Simulation summary

DFT (PBEsol) run on Nb2MoO8 (P1, No. 1), (001) biaxial strain, ε = +1.6% finished: strain energy Es = 4.431 meV/atom, direction-averaged in-plane stress σip (positive for tension) = 3.024 GPa
PET-OMAD-S (machine-learned potential) run on Pb3CdS2Se2 (R3m, No. 160), uniaxially strained by -4.5% along [11-20] finished: strain energy Es = 8.016 meV/atom, uniaxial tensile stress (negative in compression) = -1.718 GPa
PET-OMAD-S+D3(BJ) (machine-learned potential) run on Pb2CdI6 (P-31m), -2.25% biaxial strain in the (0001) plane finished: strain energy Es = 3.672 meV/atom, direction-averaged in-plane stress σip (positive for tension) = -0.733 GPa
r2SCAN meta-GGA run on wurtzite indium monoantimonide, (0001) biaxial strain, ε = -4.5% finished: strain energy Es = 46.89 meV/atom, direction-averaged in-plane stress σip (positive for tension) = -4.999 GPa
PET-OMAD-S (machine-learned potential) run on Mg2STe (P3m1, No. 156), (0001) biaxial strain, ε = +1.5% finished: strain energy Es = 2.436 meV/atom, direction-averaged in-plane stress σip (positive for tension) = 0.937 GPa
PET-OMAD-S (machine-learned potential) run on Mg6ZnO7 (I4/mmm, No. 139), (110)-plane biaxial strain: +2.4%, cell clamped out of plane finished: strain energy Es = 11.79 meV/atom, direction-averaged in-plane stress σip (positive for tension) = 7.660 GPa
r2SCAN+D3(BJ)-ATM run on cinnabar-type mercury(II) selenide, (11-20) biaxial strain, ε = +1.5% finished: strain energy Es = 1.680 meV/atom, direction-averaged in-plane stress σip (positive for tension) = 0.645 GPa
PET-MAD-S 1.6 (machine-learned potential) run on Al4NPAs2 (P-42m, No. 111), (001) biaxial strain, ε = -2% finished: strain energy Es = 7.250 meV/atom, direction-averaged in-plane stress σip (positive for tension) = -3.213 GPa